transition-state theory on r2SCAN+rVV10 run on bare W(110), (cyclopentadienyl)tris(dimethylamido)hafnium adsorbed on a full inhibitor layer of pyrrole (bound by pyrrole → C4H4N* + ½ H2; 4.7 per nm²), less one molecule per cell,, 1.48 nm² cell, gas at 10 Pa (remark: not checked against measurements; with estimated vibrations) finished: lg θ_eq for molecular adsorption at 250 °C, with no reactions considered = -4.7
LAK on r2SCAN geometries run on InGaZnO₄ quenched into the amorphous state at 3 K ps⁻¹, Ga atom (bonded to 4 O; 3.81 Å from the defect) at an O vacancy holding one H (charge +1; as H on metal; the missing O was bonded to 3 In; nearest metals In at 2.1 Å, In at 2.1 Å, In at 2.2 Å, Zn at 2.9 Å and Ga at 3.4 Å) (remark: such values missed their lab check; a learned potential made the glass) finished: NQCC C_Q for Ga-71 = -18.1 MHz
scalar-relativistic r2SCAN run on isolated neutral He–Ag atom pair, lowest state found, a positive value means Ag is the positive end of the dipole finished: μ(R = 0.3 Å) = -0.34 D, μ(R = 0.35 Å) = -0.31 D, μ(R = 0.4 Å) = -0.30 D, μ(R = 0.45 Å) = -0.31 D, μ(R = 0.5 Å) = -0.34 D, μ(R = 0.6 Å) = -0.52 D
HSE06 ΔSCF on r2SCAN geometries run on amorphous In-Ga-Zn oxide (In:Ga:Zn = 1:1:2), O atom (neighbours Ga at 1.88 Å (which has 4 O), In at 2.06 Å (5 O), In at 2.19 Å (6 O)), defect-free, quenched sample 2 (remark: not checked against measurements; a learned potential made the glass) finished: O 1s chemical shift in binding energy, referenced to the average of all O sites in the defect-free film = 0.17 eV